Simulation summary

Formula & Symmetry & System & Functional & Remark & Result \\
\hline
RhCuTe4 & P2/m & under uniaxial strain of -1.6% in the [100] direction & DFT-r2SCAN & - & longest center-to-vertex distance in the Cu coordination polyhedron 3.094 angstrom; mean lateral strain ε_lat 0.214 % \\
chalcostibite CuSbS2 & - & under biaxial strain of -1% in the (001) plane & DFT-r2SCAN & - & longest center-to-vertex distance in the Cu coordination polyhedron 2.299 angstrom; strain component in the direction normal to (001) 0.869 % \\
Cu2CdSnSSe3 & Cm & under uniaxial strain of +3% in the [010] direction & DFT-r2SCAN & - & longest center-to-vertex distance in the Cu coordination polyhedron 2.479 angstrom; mean lateral strain ε_lat -0.975 % \\
CuGeF6 & P-1 & under biaxial strain of -0.5% in the (001) plane & DFT-HSE06 & - & longest center-to-vertex distance in the Cu coordination polyhedron 1.937 angstrom \\
BaCuAs2 & Cmcm & under biaxial strain of -1% in the (001) plane & DFT-r2SCAN & - & longest center-to-vertex distance in the Cu coordination polyhedron 2.566 angstrom; strain component in the direction normal to (001) 0.749 % \\
TiIrCu & Cmcm & at 5 GPa & DFT-PBEsol & - & longest center-to-vertex distance in the Cu coordination polyhedron 3.176 angstrom; ΔV/V0 -2.318 % \\
PdCu2 & C2/m & under uniaxial strain of -1.2% in the [100] direction & DFT-r2SCAN & - & longest center-to-vertex distance in the Cu coordination polyhedron 2.714 angstrom; mean lateral strain ε_lat 0.511 % \\
BaLaCuO4 & I4mm & biaxially strained by +3% in the (001) plane, cell otherwise fixed & DFT-r2SCAN & doubtful: two programs disagree under PBEsol & longest center-to-vertex distance in the Cu coordination polyhedron 2.290 angstrom \\
Sr2CuO3 & Immm & under biaxial strain of +2% in the (010) plane & DFT-r2SCAN & - & longest center-to-vertex distance in the Cu coordination polyhedron 1.974 angstrom; strain component in the direction normal to (010) -1.247 % \\
Au3Cu5 & Cmmm & -1.2% biaxial strain in the (001) plane & DFT-r2SCAN & - & longest center-to-vertex distance in the Cu coordination polyhedron 2.727 angstrom; strain component in the direction normal to (001) 1.705 % \\
Cu2SnTe3 & Imm2 & - & DFT-r2SCAN & - & longest center-to-vertex distance in the Cu coordination polyhedron 2.587 angstrom \\
LaCuSnS3 & P21/m & under biaxial strain of -1% in the (001) plane & DFT-PBEsol & - & longest center-to-vertex distance in the Cu coordination polyhedron 2.436 angstrom; strain component in the direction normal to (001) 1.050 % \\